DFT results

Calculations on Ho2Mn2O7 pyrochlore(1 1 0) with HSE06, as a correction to r2SCAN+rVV10 (remark: 4f levels left out) yield a HSE06-calculated ionization energy (IE) of 7.05 eV and a HSE06 electron affinity of 4.29 eV.
Calculations on Cu2ZnSiTe4(1 0 0) (space group I-42m) with HSE06, as a correction to r2SCAN+rVV10 (remark: a learned potential puts a cut that couldn't be used 0.05 J/m² lower) yield a HSE06-calculated ionization energy (IE) of 6.09 eV and a HSE06 electron affinity of 4.92 eV.